| Compound | Symmetry | Functional | Remark | Undoped conductivity over relaxation time (a, 300 K) [×10¹⁸ per Ω m s] | Undoped conductivity over relaxation time (a, 600 K) [×10¹⁸ per Ω m s] | Undoped conductivity over relaxation time (a, 900 K) [×10¹⁸ per Ω m s] |
|---|---|---|---|---|---|---|
| Bi2Ge2Te5 | R3m, rhombohedral | r2SCAN + SOC | The undoped crystal's own electrons and holes change the coefficient by 10 μV/K or more up to 10¹⁹ per cm³ at 300 K, up to 10²⁰ at 600 K and up to 10²⁰ at 900 K, and the second set's often at heavier doping and lower temperature too. Those values, of which some even have their sign reversed, hang on the overlap, and on giving electrons and holes the same relaxation time. r2SCAN can close a real gap. HSE06 gives these bands no gap | 6.6 | 11 | 15 |